{"compound": "cubic B2Cu3Ni2Pd5", "space_group": "F-43m, No. 216", "method": "GGA-PBE", "atomic volume [A^3/atom]": 12}
{"compound": "tetragonal CuMg2O4Zn", "space_group": "P4mm, No. 99", "method": "r²SCAN+rVV10", "net magnetic moment μ [μ_B/atom]": 0.1}
{"compound": "AsBi3Se6", "system": "nanosheet, +1.2% uniaxial strain along the shortest lattice vector", "method": "PET-MAD-S 1.6 (machine-learned potential)", "strain-induced change in total energy [meV per atom]": 0.642, "in-plane uniaxial stress (+ tensile, − compressive) [N/m]": 0.611}
{"compound": "trigonal S7SeTaW3", "space_group": "P3m1, No. 156", "system": "(0001)-plane biaxial strain: -3%", "method": "PBE+D3(BJ)", "unit-cell parameter a [Å]": 3.109, "cell length c [Å]": 24.54, "ρ_calc [g/cm^3]": 8.372, "mean NN distance [Å]": 2.414, "shortest bond length from W to its first coordination sphere [Å]": 2.390, "d_max from W to its first coordination shell [Å]": 2.517}
{"compound": "trigonal PbSSeZn", "space_group": "P3m1, No. 156", "system": "uniaxially strained by -1.5% along [0001]", "method": "DFT-LDA", "remark": "without LO-TO splitting", "highest Γ-point phonon frequency [cm-1]": 276}
{"compound": "trigonal Al4SSe2Te", "space_group": "P3m1, No. 156", "method": "PBE+D3(BJ)", "ρ_calc [g/cm^3]": 3.510, "mean NN distance [Å]": 2.471, "unit-cell parameter a [Å]": 3.770, "cell length c [Å]": 16.36, "mean Al-site bond distance (CN = 4) [Å]": 2.498}
{"compound": "trigonal MoSeTe3W", "space_group": "P3m1, No. 156", "system": "(0001)-plane biaxial strain: -0.5%", "method": "rev-vdW-DF2", "ε_zz (z normal to the (0001) plane) [%]": 0.235}
{"compound": "BaSnO2Te", "space_group": "P4/mmm", "method": "GGA-PBE", "ΔE_f [eV per atom]": -1.1}
{"compound": "cubic HfKLaNbO6", "space_group": "F-43m, No. 216", "method": "MACE-MPA-0 (machine-learned potential)", "atomic volume [A^3/atom]": 14}
{"compound": "rhombohedral ordered In0.5Al1.5O3", "space_group": "R3, No. 146", "method": "MACE-MPA-0+D3(BJ) (machine-learned potential)", "minimum optical phonon frequency ω_min at the Γ point (imaginary modes negative) [cm-1]": 170.1}
{"compound": "monoclinic LaNbO8TaY", "space_group": "P2, No. 3", "method": "r²SCAN", "ΔE_f [eV per atom]": -3.5}
{"compound": "orthorhombic H3NiSn", "space_group": "Cmcm, No. 63", "method": "PBE+D3(BJ)", "electronic density of states near the Fermi level (within about 0.2 eV) [states/eV per atom]": 0.138}
{"compound": "orthorhombic AlB7P8", "space_group": "Pmm2, No. 25", "system": "under 2 GPa pressure", "method": "r²SCAN+D3(BJ)", "atomic volume [A^3/atom]": 16}
{"compound": "FeNiB2", "space_group": "Amm2", "system": "+0.75% shear strain between [001] and [010]", "method": "r²SCAN", "electronic density of states near the Fermi level (within about 0.2 eV) [states/eV per atom]": 0.264, "Fermi velocity averaged over the Fermi surface [10⁵ m/s]": 4.656, "spin polarisation near the Fermi level [%]": 17.86, "maximum spin magnetic moment on a single atom [μB]": 1.526}
{"compound": "simple cubic Sb", "system": "under 1 GPa pressure", "method": "LAK", "remark": "doubtful", "electronic density of states near the Fermi level (within about 0.2 eV) [states/eV per atom]": 0.469}
{"compound": "trigonal FeMnTe2", "space_group": "P-3m1, No. 164", "system": "(0001)-plane biaxial strain: -1%", "method": "MACE-MPA-0 (machine-learned potential)", "strain-induced change in total energy [meV per atom]": 1.129, "direction-averaged in-plane stress σ_ip (positive for tension) [GPa]": -0.864}